Calculated properties

r2SCAN gives monoclinic AlEu2NaP3 in C2/m an electronic density of states at the Fermi level N(EF) of 0.34 per eV per atom.